Calculated properties

β-AgVO3 (Cm), O_i defect by r2SCAN with HSE06 band edges => transition level above valence band (0/-2) 1.82 eV, transition level below conduction band (0/-2) 1.03 eV
CuAu-ordered Ga2AsP (P-4m2), interstitial H, in the growth that favours it most by r2SCAN with HSE06 band edges => formation energy with Fermi level at valence band top (charge +1) 1.22 eV, formation energy with Fermi level at valence band top (charge -1) 3.29 eV
orthorhombic La2NiO3F2 (Cccm), (110)-oriented surface, terminated by a half-occupied layer of Ni over F by r2SCAN+U => empty surface states below conduction bottom 0.91 eV, tensile surface stress averaged over directions 1.1 N/m
BaCaMnTe3 (Cmcm), (001) surface, ending in half a plane of Ca over Te by r2SCAN+rVV10 => surface energy 0.6 J/m²
monoclinic Ag2CdSnTe3S (Cm), (010)-oriented surface, terminated by Ag over 2 Te, from the bulk band edges by r2SCAN+rVV10 => ionization potential 5.4 eV
diamond cubic Si (Fd-3m), C_Si–Sb_Si center by r²SCAN => transition level above valence band (+1/0) 0.67 eV, transition level above valence band (0/-1) 0.84 eV
cubic Sr2AlNbO6 (Fm-3m), Sm_Sr defect, under the most favorable growth conditions for the defect by r2SCAN with HSE06 band edges (remark: further charges may be stable) => formation energy with Fermi level at valence band top (charge +1) -3.01 eV
cubic Ba2PtZrO6 (Fm-3m), N_O defect by r2SCAN with HSE06 band edges => emission width at 300 K (hole capture at charge -1) 0.50 eV